Simulation summary

At the r2SCAN+U level, La2CuAlO6 in P21/c, #14 shows an average volume per atom of 11.2 Å³/atom.

At the r2SCAN+rVV10 level, Nb2Te5 in Cmcm, #63 (remark: the magnetic order is undecided) shows a largest local moment of 0.49 Bohr magnetons, a Js of 0.00 T, an abs((N_↑ − N_↓)/(N_↑ + N_↓)) at EF of 0.00 % and a ferromagnetic stabilization energy relative to the lowest competing magnetic order of -2 meV per magnetic atom.

At the r2SCAN meta-GGA level, BaZn2S3 in Pca21, #29 shows an average volume per atom of 24.3 Å³/atom.

At the DFT (PBEsol) level, MnAs2 in Pnnm shows an E_form of -0.24 eV/atom.